Task: estimate the GAM result for orthorhombic Ti<sub>3</sub>Nb<sub>3</sub>Si<sub>4</sub> [Amm2] (remark: doubtful: it includes the strain energy of another functional's geometry).
Answer: enthalpy of formation -1.05 eV per atom